ZrHfC2 (R-3m), (10-10) surface, 3.8 Å film / r²SCAN / ionisation energy 3.66 eV
InBP2(11-20) slab (R3m), slab thickness = 7.4 Å / PBE / ionisation energy 4.97 eV
ordered Hf0.5Ti0.5S2(010) slab (Pc), slab thickness = 18.6 Å / r²SCAN / ionisation energy 6.25 eV
ordered In0.5Ga0.5Se (R3m), freestanding sheet, 3 monolayers / PBE+D3 (remark: doubtful) / ionisation energy 5.62 eV